Calculations on Zr<sub>2</sub>TaC<sub>2</sub> (space group C2/c) with hybrid DFT (HSE06) yield an energy of formation of -0.87 eV per atom.
With optB86b-vdW, we obtain for MgZn3Hg2S6 (space group P1) (remark: doubtful: it includes the strain energy of another functional's geometry) an energy of formation of -0.77 eV per atom.